Crystal; Space group; System; Functional; Remark; Magnetic moment per atom [Bohr magnetons per atom]
Fe4Co8In3Ga; Pm-3m; -; DFT (r2SCAN); -; 1.36
Zr2CrN3; Immm; -; hybrid DFT (HSE06); -; 0.47
FeCo4Ir7; P2/m; -; DFT (r2SCAN); -; 0.93
HMnCl3; P-1; 2D sheet, layer count 2; rVV10; not the ground state; 1.00
NiF3; -; (11-20)-oriented slab, ~10 Å thick, outermost F replaced by Br; DFT (r2SCAN); -; 0.39
rock-salt NpS(001); -; 8.1 Å thick layer; hybrid DFT (HSE06); -; 2.02
Tl2ReCl6(111); Fm-3m; 11.2 Å thick layer; BLYP; not the ground state; 0.33
CoAu5In4(010); Cm; 6.6 Å thick layer; DFT (r2SCAN); -; 0.18
SmSeO3Cl; Pnma; -; hybrid DFT (HSE06); -; 0.83
Hf3Mn2Fe(101); P4/mmm; 11.8 Å thick layer; hybrid DFT (HSE06); -; 0.53
Ti3VO8; Immm; -; DFT (r2SCAN); -; 0.08
GdRu2B2(010); Fddd; 8.9 Å thick layer; DFT (r2SCAN); -; 1.41
H2V2O5; C2/m; -; DFT (LDA); -; 0.22
FeZn2; Cmcm; -; hybrid DFT (HSE06); -; 0.91
Co3AgCu2; Pm; -; DFT (PBEsol); -; 0.81
L21 MnCo2Al(110); -; 8.0 Å thick layer; DFT (r2SCAN); -; 1.35
Fe8Co2Si; C2/m; -; DFT (PBEsol); -; 1.88
Ru2Co(11-20); P-6m2; 4.0 Å thick layer; BLYP; -; 0.69
Ca3FeN3(001); Cmcm; 5.0 Å thick layer; MS1; -; 0.43
Co2PtNi2(110); I4/mmm; 7.3 Å thick layer; DFT (r2SCAN); -; 1.14
Pt6NiZn2; Fmmm; (010) surface, 11.2 Å film; hybrid DFT (HSE06); -; 0.21
Rh6NiAl5(010); Cmmm; 6.3 Å thick layer; DFT (r2SCAN); -; 0.18
Co4Cu3PtNi6; P1; -; hybrid DFT (HSE06); -; 0.95
Co2Al3(10-11); R-3m; 4.7 Å thick layer; DFT (r2SCAN); -; 0.54